DFT results

* Sc3TiSn2C2 [P3m1, #156]: DFT (r2SCAN) number of 3d electrons per scandium atom in filled states 1.8, number of 3d electrons per titanium atom in filled states 2.8, Ti 3d-band center vs. E_F (occupied states) -2.26 eV, number of 5s electrons per tin atom in filled states 1.5, Sn 5s-band center vs. E_F (occupied states) -7.24 eV, number of 5p electrons per tin atom in filled states 2.9
* HfCo3B2 [P6/mmm, #191]: DFT (r2SCAN) number of 5d electrons per hafnium atom in filled states 3.0, Hf 5d-band center vs. E_F (occupied states) -3.28 eV, number of 3d electrons per cobalt atom in filled states 7.8, Co 3d-band center vs. E_F (occupied states) -2.37 eV, number of 2p electrons per boron atom in filled states 2.6, B 2p-band center vs. E_F (occupied states) -4.46 eV
* Sr2Ga3Ge [Pmm2, #25]: DFT (r2SCAN) number of 4p electrons per germanium atom in filled states 3.3, Ge 4p-band center vs. E_F (occupied states) -2.78 eV
* Sc11Fe4Ga9 [Cmmm, #65]: DFT (r2SCAN) number of 4p electrons per gallium atom in filled states 2.5, Ga 4p-band center vs. E_F (occupied states) -2.40 eV
* Sc3Ir4P4 [Immm]: DFT (r2SCAN) number of 3d electrons per scandium atom in filled states 2.0, Sc 3d-band center vs. E_F (occupied states) -2.86 eV, number of 5d electrons per iridium atom in filled states 8.0, Ir 5d-band center vs. E_F (occupied states) -3.76 eV, number of 3p electrons per phosphorus atom in filled states 3.6, P 3p-band center vs. E_F (occupied states) -5.44 eV
* Na2GaPuBr6 [R3, #146]: r2SCAN+U number of 4s electrons per gallium atom in filled states 1.9, DOS-weighted average of E − E_VBM over occupied Ga 4s states -2.99 eV, number of 4p electrons per gallium atom in filled states 0.9, number of 6d electrons per plutonium atom in filled states 1.9, number of 5f electrons per plutonium atom in filled states 5.2, DOS-weighted average of E − E_VBM over occupied Pu 5f states -0.75 eV
* Sc6Pt5Ag [Immm, #71]: DFT (r2SCAN) number of 3d electrons per scandium atom in filled states 1.8, Sc 3d-band center vs. E_F (occupied states) -2.87 eV, number of 5d electrons per platinum atom in filled states 9.0, Pt 5d-band center vs. E_F (occupied states) -3.81 eV, number of 4d electrons per silver atom in filled states 9.7, Ag 4d-band center vs. E_F (occupied states) -5.62 eV
* Bi2Ga2Al2O9 [Pbam, #55]: DFT (r2SCAN) number of 6s electrons per bismuth atom in filled states 1.7, DOS-weighted average of E − E_VBM over occupied Bi 6s states -7.86 eV, number of 6p electrons per bismuth atom in filled states 1.4, DOS-weighted average of E − E_VBM over occupied Bi 6p states -3.20 eV, number of 4s electrons per gallium atom in filled states 0.5, DOS-weighted average of E − E_VBM over occupied Ga 4s states -5.77 eV